Calculated properties

Calculations on the (201) surface plane of LuCuO3 in Pnma with r2SCAN+U yield a surface energy γ of 1.34 J/m2.
With DFT (r2SCAN), we obtain for Cu2MoO3 in Immm an E_form of -1.07 eV per atom.
Calculations on RbBC8 in P-62m with r2SCAN+rVV10 yield an E_form of -0.10 eV per atom.
With r2SCAN+rVV10, we obtain for NiAs2S4 in C2/m a magnetization M of 0.00 Bohr magnetons per atom.
Calculations on MgB4O7 in Cmcm with r2SCAN+rVV10 yield a G of 138 GPa and a modulus of elasticity of 344 GPa.
With DFT (r2SCAN), we obtain for alpha-manganese sulfide in Fm-3m an E_form of -1.08 eV per atom. Experimentally, MnS (Fm-3m) has a formation enthalpy of -51.2 kcal/mol (α, 298 K).
With DFT (r2SCAN), we obtain for LaAuRuO4 in P2_1/m a density ρ of 8.07 g/cm^3, an energy above the lowest-energy combination of other phases of 257 meV/atom, an atomisation energy per atom of 5.27 eV per atom and a Fermi-level density of states of 0.17 per eV per atom.
With hybrid DFT (HSE06), we obtain for Zr3O3N2 in Cmcm a computed min. direct gap of 4.21 eV.
With DFT (r2SCAN), we obtain for Fe3Ni in P4/mmm a G of 82 GPa and a modulus of elasticity of 214 GPa.
With PBE0, we obtain for Si5C2O14 in P-4n2 a computed min. direct gap of 8.37 eV, a density ρ of 2.04 g/cm^3 and an energy above the lowest-energy combination of other phases of 33 meV/atom.
With DFT (r2SCAN), we obtain for Rb3OI in Pm-3m an E_form of -1.36 eV per atom.
With r2SCAN+U+rVV10, we obtain for manganese ferrite in P-3m1 a magnetization M of 0.00 Bohr magnetons per atom. In experiments on MnFe2O4 (spinel, Fd-3m), the saturation moment per atom is 0.657 μB (approximate).
With DFT (r2SCAN), we obtain for Nb3MoMn8Sn4 in Pm-3m a magnetization M of 1.36 Bohr magnetons per atom.
With DFT (r2SCAN), we obtain for In2W2O5 in P21/c an E_form of -1.72 eV per atom.
Calculations on Pd2InF7 in C222_1 with DFT (r2SCAN) yield a largest site-resolved magnetic moment of 1.39 μB, a net magnetization of 0.00 T and a min(E_non-FM) − E_FM of -66 meV per magnetic atom.
With DFT (r2SCAN), we obtain for Al2MoO6 in P-31m an E_form of -2.69 eV per atom.
With DFT (r2SCAN), we obtain for Cu2Ga5O2N in Cmm2 a computed bandgap of 0.00 eV.
Calculations on Cs4CuGaTe4 in P-42m with r2SCAN+rVV10 yield a magnetization M of 0.00 Bohr magnetons per atom.
With DFT (r2SCAN), we obtain for Mn5Ir3 in Cmmm an E_form of -0.42 eV per atom.
Calculations on Mn5CP2 in Cmcm with r2SCAN+rVV10 yield a density ρ of 5.62 g/cm^3, an energy above the lowest-energy combination of other phases of 191 meV/atom, an atomisation energy per atom of 4.28 eV per atom and a Fermi-level density of states of 0.39 per eV per atom.
Calculations on BaSrY2S5 in Pnma with the learned potential PET-MAD, at its own relaxed structure and not DFT's yield a MLIP-relaxed volume of 28.00 A^3/atom, a MLFF-predicted E_form after MLFF relaxation of -2.449 eV per atom and a formation energy with respect to competing phases, with relaxations and energies from the same ML interatomic potential of 56 meV/atom.
With PBEsol+DMFT at 600 K with a fixed double counting, we obtain for Co2GaGe in P-6m2 (double counting: fixed, bands: pbesol, kelvin: 600) a minimum of the magnetic-ion character at the VBM and at the CBM (DMFT, 0 if gapless or if the gap is set by a wide band) of 0.00 %.
With r2SCANh, we obtain for Mg3W2H18 in P-3 a computed min. direct gap of 5.36 eV, a density ρ of 4.12 g/cm^3 and an energy above the lowest-energy combination of other phases of -6 meV/atom.
With DFT (r2SCAN), we obtain for NbVO4F2 in P2_1/c a volume per atom of 15.8 A^3/atom.
Calculations on MgHfVN3 in P2_1/m with DFT (r2SCAN) yield a computed bandgap of 0.00 eV.
Calculations on YMo2N5 in P-1 with DFT (r2SCAN) yield a volume per atom of 11.5 A^3/atom.
Calculations on La2Fe3Sn5 in I-42m with DFT (r2SCAN) yield a largest site-resolved magnetic moment of 2.70 μB, a net magnetization of 0.00 T, an abs(P(E_F)) of 0.00 % and a min(E_non-FM) − E_FM of -9 meV per magnetic atom.
Calculations on Cu2SnPS4F in P2_1 (non-spin-polarized) with r2SCAN+rVV10 yield an E_form of -0.70 eV per atom.
Calculations on Y2Mn3P4 in C2/m with r2SCAN+rVV10 yield a density ρ of 4.53 g/cm^3, an energy above the lowest-energy combination of other phases of 104 meV/atom, an atomisation energy per atom of 4.76 eV per atom and a Fermi-level density of states of 0.24 per eV per atom.
With r2SCAN+U+rVV10, we obtain for Mn7OF18 in P-1 a density ρ of 2.42 g/cm^3 and an energy above the lowest-energy combination of other phases of 187 meV/atom.
Calculations on WFeBi2 in P4/nmm with r2SCAN+rVV10 yield an E_form of 0.10 eV per atom.
Calculations on In2SnO4 in P42_12 with r2SCAN+rVV10 yield a magnetization M of 0.00 Bohr magnetons per atom.